DFT results

compound; system; theory; remark; Ru 3d5/2 chemical shift referenced to the substrate's own Ru 3d5/2 line [eV]
bare RuAl (110) substrate; "surface Ru atom (bonded to 6 Al and 4 Ru, and to Cl and Al of the adsorbate; 0.1 Å above the adsorbate-free surface's top heavy atom) beside reacted AlMeCl2 (split into CH3AlCl (on Ru) and Cl (on Al and Ru)), surface concentration Γ = 1.00 nm⁻²"; RPBE ΔSCF on r2SCAN+rVV10 geometries; "its lab check passed, but had no case like this; other products may be lower"; 0.13